compound; symmetry; system; theory; lowest optical phonon at the zone centre (negative if imaginary) [cm⁻¹]
LaAgCdSb2; P3m1; -; PET-OMat-S+D3(BJ) (machine-learned potential); 43.76
Mo2IrRh; P4/mmm; +1.6% biaxial strain in the (001) plane; r2SCAN; 115.1